compound & symmetry & theory & result \\
\hline
LaGdOs$_2$P$_2$O$_2$ & P4mm, no. 99 & r²SCAN & mean atomic volume 16.8 Å^3/atom \\
Sn2P3O10 & P21/m & r²SCAN & mean atomic volume 14.3 Å^3/atom \\
LaAsP4 & P21/m & r²SCAN & occupation n_4p per As atom 3.5; mean energy of the filled arsenic 4p states measured from the valence band edge -2.86 eV; occupation n_3p per P atom 3.5; mean energy of the filled phosphorus 3p states measured from the valence band edge -3.85 eV \\
Rb$_2$WO$_2$F$_4$ & C2/m, no. 12 & r²SCAN & ⟨V$_{Bader}$⟩(Rb) 24.6 Å³; ⟨V$_{Bader}$⟩(W) 8.6 Å³; ⟨V$_{Bader}$⟩(O) 16.9 Å³; ⟨V$_{Bader}$⟩(F) 14.7 Å³ \\